Computed values

When the etch step H2O2(g) → H2O (near the surface, with no covalent bond to it) + O (on a further Ge and a further Si), with the surface's Ge-Si parted (the first reaction of H2O2 near the Ge-Si dimer bond of (*Ge)(*Si)(*SiH)GeH) on Si0.5Ge0.5(100)-(2×1), with one H on each dimer atom (at a site with one Ge that starts bonded to H at 1.54, Si at 2.40, Si at 2.46 and Ge at 2.44 Å, 1.22 nm² cell) is calculated with HSE06-D3(BJ)//r²SCAN+rVV10 (remark: not checked against measurements; one random arrangement of the alloy), the product energy minus the sum of the isolated reactant energies is -4.55 eV.
When the complex formed by a Mg dopant on a Si site and a C-on-Si antisite (Mg_Si–C_Si) in 4H-CSi (on the hexagonal site of Si and the quasi-cubic site of Si, net spin 2 μB at charge 0 and 1 μB at charge -1, in a metastable form at charge -1) is calculated with DD-r²SCAN (remark: the spin is unsure; such values missed their lab check), the luminescence band width at 0 K for capture of an electron by the defect with charge 0 is 0.44 eV.
When the ligand transfer F* + AlCl(CH3)2 → CH3* + AlFCl(CH3), which hands CH3 to a top Ti atom (originally bonded to 4 O and 2 F) on fluorinated anatase TiO2(101), with 10.3 F per nm² (1.16 nm² cell) is calculated with r²SCAN+rVV10, the Bader charge of the reacting Ti atom at the transition state is 2.25 e, the Bader charge of the reacting F atom at the transition state is -0.86 e, the Bader charge of the reacting Al atom at the transition state is 2.43 e and the Bader charge of the reacting C atom at the transition state is -0.32 e.
When the reaction N-SiH2(NMe2)* + NH3 → N-SiH2(NH2)* + HNMe2 (co-reactant's ligand exchange; following N-H* + SiH2(NMe2)2 → N-SiH2(NMe2)* + HNMe2; the grafted Si is bonded to one NH of the surface) on β-Si3N4(0001) with 6.0 NH2 and 6.0 NH per nm² (1.50 nm² cell) is calculated with transition-state theory on HSE06-D3(BJ)//r²SCAN+rVV10 with a CCSD(T) cluster correction (remark: r2SCAN+rVV10 missed its lab check on barriers), the log_10 r for barrier crossing from the gas phase (r in s⁻¹ per unoccupied site, p = 1 Torr, T = 100 °C) is -15.1, the log_10 r for barrier crossing from the gas phase (r in s⁻¹ per unoccupied site, p = 1 Torr, T = 200 °C) is -11.4, the log_10 r for barrier crossing from the gas phase (r in s⁻¹ per unoccupied site, p = 1 Torr, T = 300 °C) is -9.0, the log_10 r for barrier crossing from the gas phase (r in s⁻¹ per unoccupied site, p = 1 Torr, T = 400 °C) is -7.3, the log10(kf/s⁻¹) at 100 °C starting from the adsorbed pre-reaction complex is -10.3 and the log10(kf/s⁻¹) at 200 °C starting from the adsorbed pre-reaction complex is -6.1.